amorphous In-Zn-O with In:Zn = 2:1, O atom (bonded to 2 In and 2 Zn; 2.84 Å from the defect) at an O vacancy holding one H (charge +1; as H on metal; the missing O was bonded to 3 In; nearest metals In at 2.1 Å, In at 2.2 Å, In at 2.5 Å, Zn at 3.1 Å and Zn at 3.1 Å); r2SCAN meta-GGA (remark: not checked against measurements; a learned potential made the glass; without the cell's charged background, about 0.2 eV higher per unit of positive charge; with the core hole its sign may differ); O 1s binding energy shift without final-state effects, relative to the O average in the defect-free film: 0.40 eV; change in the atom's initial-state O 1s binding energy on introducing the defect: 0.25 eV
amorphous Ga-Zn oxide (Ga:Zn = 5:1), O atom (bonded to 1 Ga and 2 Zn; to 2 Ga and 2 Zn without the defect; 2.65 Å from the defect) at an O vacancy (charge +2; the missing O was bonded to 3 Ga and 1 Zn; nearest metals Ga at 1.9 Å, Ga at 2.3 Å, Zn at 2.5 Å, Ga at 2.8 Å and Ga at 3.0 Å); r2SCAN meta-GGA (remark: not checked against measurements; a learned potential made the glass; includes a lasting rearrangement of the glass; without the cell's charged background, about 0.2 eV higher per unit of positive charge; with the core hole its sign may differ); O 1s binding energy shift without final-state effects, relative to the O average in the defect-free film: -0.36 eV; change in the atom's initial-state O 1s binding energy on introducing the defect: -0.23 eV